a mean-field microkinetic model on optB88-vdW//rev-vdW-DF2 (worse than guessing on published processes) gives thermal ALD of RhAl on Al/Rh-terminated RhAl(110) from Rh(Me-amd)(CO)2, then Al(CH3)3, then H2 (doses: 10 Pa for 2 s then 100 Pa for 10 s then 100 Pa for 10 s, with 5 s purges, Me-amd: N,N'-dimethylacetamidinate) (remark: this model missed its lab check; growth from the precursor alone may be false; the precursor already loosens a ligand as it lands; the model has no sink for the precursor's carbon, so any that stays limits growth; unlimited, CVD-like growth from an endless supply of gas, off the film's composition, with solid C favoured) a net Al growth per cycle (100 °C) of 0.012 atoms/nm², a net Rh growth per cycle (100 °C) of 4.5 atoms/nm², a net Al growth per cycle (200 °C) of 1.1 atoms/nm², a net Rh growth per cycle (200 °C) of 340 atoms/nm², a net Al growth per cycle (300 °C) of 28 atoms/nm² and a net Rh growth per cycle (300 °C) of 8900 atoms/nm².

a mean-field microkinetic model on r2SCAN+rVV10//rev-vdW-DF2 (worse than guessing on published processes) predicts that TiCl4/Al(CH3)3/H2 thermal ALD of Al3Ti (dosed in that order) on Al-terminated Al3Ti(110) (doses: 10 Pa for 2 s then 100 Pa for 10 s then 100 Pa for 10 s, with 5 s purges) (remark: this model missed its lab check; saturation is unsure, as dense layers rebuild the surface; no growth of Al3Ti, with solid TiC favoured; that may be false, as this functional puts deposition too far uphill; the outcome rests on a by-product's vapour pressure, which is very unsure) has a net Al growth per cycle (200 °C) of 0.10 atoms/nm² and a net Ti growth per cycle (200 °C) of 0.10 atoms/nm².

a mean-field microkinetic model on RPBE//rev-vdW-DF2 (worse than guessing on published processes) gives thermal ALD of IrAl on Al/Ir-terminated IrAl(110) from IrCp(CO)2, then Al(CH3CH(CH2)CH3)3 (doses: 10 Pa for 2 s then 100 Pa for 10 s, with 5 s purges) (remark: this model missed its lab check; the model has no sink for the precursor's carbon, so any that stays limits growth; no growth of IrAl, with solid C favoured; that may be false, as this functional puts deposition too far uphill) a net Al growth per cycle (100 °C) of 0.00 atoms/nm², a net Ir growth per cycle (100 °C) of 0.00 atoms/nm², a net Al growth per cycle (200 °C) of 0.00 atoms/nm², a net Ir growth per cycle (200 °C) of 0.00 atoms/nm², a net Al growth per cycle (300 °C) of 0.00 atoms/nm² and a net Ir growth per cycle (300 °C) of 0.00 atoms/nm².

a mean-field microkinetic model on r2SCAN+rVV10//rev-vdW-DF2 (worse than guessing on published processes) gives thermal ALD of RuAl on Al-terminated RuAl(100) from Ru(dmbd)(CO)3, then Al(CH3)3, then H2 (doses: 10 Pa for 2 s then 100 Pa for 10 s then 100 Pa for 10 s, with 5 s purges, dmbd: 2,3-dimethylbutadiene) (remark: this model missed its lab check; growth from the precursor alone may be false; the model has no sink for the precursor's carbon, so any that stays limits growth; no growth of RuAl, with solid C favoured; that may be false, as this functional puts deposition too far uphill) a net Al growth per cycle (100 °C) of 0.00 atoms/nm², a net Ru growth per cycle (100 °C) of 0.00 atoms/nm², a net Al growth per cycle (200 °C) of 0.00 atoms/nm² and a net Ru growth per cycle (200 °C) of 0.00 atoms/nm².

a mean-field microkinetic model on RPBE//rev-vdW-DF2 (worse than guessing on published processes) gives thermal ALD of CuAl2 on Al-terminated θ-CuAl2(001) from [CuI]3, then AlI3, then H2 (doses: 10 Pa for 2 s then 100 Pa for 10 s then 100 Pa for 10 s, with 5 s purges) (remark: this model missed its lab check; growth from the precursor alone may be false; saturation is unsure, as dense layers rebuild the surface; etching; that may be false, as this functional puts deposition too far uphill; the amount may depend on the film's assumed reach) a net Al growth per cycle (400 °C) of -9.7 atoms/nm² and a net Cu growth per cycle (400 °C) of -4.8 atoms/nm².

a mean-field microkinetic model on rev-vdW-DF2 (worse than guessing on published processes) predicts that the TiCl4/Al(C2H5)3 thermal ALD process for TiAl on Al-terminated γ-TiAl(110) (doses: 10 Pa for 2 s then 100 Pa for 10 s, with 5 s purges) (remark: this model missed its lab check; saturation is unsure, as dense layers rebuild the surface; growth, off the film's composition, with solid TiC favoured; the amount may depend on the film's assumed reach; the co-reactant alone keeps depositing its own metal) has a net Al growth per cycle (300 °C) of 10 atoms/nm² and a net Ti growth per cycle (300 °C) of 3.5 atoms/nm².

a mean-field microkinetic model on rev-vdW-DF2 (worse than guessing on published processes) predicts that thermal ALD growth of Al3Ta on aluminum-terminated Al3Ta(110) from cyclopentadienyltantalum tetracarbonyl followed by Al(C2H5)3 (doses: 10 Pa for 2 s then 100 Pa for 10 s, with 5 s purges) (remark: this model missed its lab check; the model has no sink for the precursor's carbon, so any that stays limits growth; no growth of Al3Ta, with solid C favoured; that may be false, as this functional puts deposition too far uphill; the co-reactant alone keeps depositing its own metal) has a net Al growth per cycle (200 °C) of 0.00 atoms/nm² and a net Ta growth per cycle (200 °C) of 0.00 atoms/nm².

a mean-field microkinetic model on r2SCAN+rVV10//rev-vdW-DF2 (worse than guessing on published processes) gives thermal ALD of CoAl on Al/Co-terminated CoAl(110) from Co(acac)2, then Al(N(CH3)2)3, then H2 (doses: 10 Pa for 2 s then 100 Pa for 10 s then 100 Pa for 10 s, with 5 s purges, acac: acetylacetonate) (remark: this model missed its lab check; the model has no sink for the precursor's carbon, so any that stays limits growth; the precursor may be bound too weakly, as this method favours another spin; the slab's lower magnetic state isn't used; self-limited growth, off the film's composition, with solid Al2O3 favoured) a net Al growth per cycle (400 °C) of 5.2 atoms/nm² and a net Co growth per cycle (400 °C) of 0.61 atoms/nm².

a mean-field microkinetic model on rev-vdW-DF2 (worse than guessing on published processes) gives thermal ALD of Al3Sc on Al/Sc-terminated Al3Sc(111) from Sc(Me-amd)Cp2, then Al(C2H5)3 (doses: 10 Pa for 2 s then 100 Pa for 10 s, with 5 s purges, Me-amd: N,N'-dimethylacetamidinate) (remark: this model missed its lab check; the model has no sink for the precursor's carbon, so any that stays limits growth; no growth of Al3Sc, with solid C favoured; that may be false, as this functional puts deposition too far uphill; not yet steady) a net Al growth per cycle (400 °C) of 0.0069 atoms/nm² and a net Sc growth per cycle (400 °C) of 0.00 atoms/nm².

a mean-field microkinetic model on rev-vdW-DF2 (worse than guessing on published processes) predicts that thermal ALD of NiAl on Al/Ni-terminated NiAl(110) from Ni(acac)2, then AlH3(N(CH3)3) (doses: 10 Pa for 2 s then 100 Pa for 10 s, with 5 s purges, acac: acetylacetonate) (remark: this model missed its lab check; the model has no sink for the precursor's carbon, so any that stays limits growth; saturation is unsure, as dense layers rebuild the surface; the cycles deposit an excess of the co-reactant's metal, off the film's composition, with solid Al2O3 favoured; the co-reactant alone keeps depositing its own metal) has a net Al growth per cycle (300 °C) of 1.2e+07 atoms/nm², a net Ni growth per cycle (300 °C) of 0.39 atoms/nm², a net Al growth per cycle (400 °C) of 1.1e+07 atoms/nm² and a net Ni growth per cycle (400 °C) of 0.84 atoms/nm².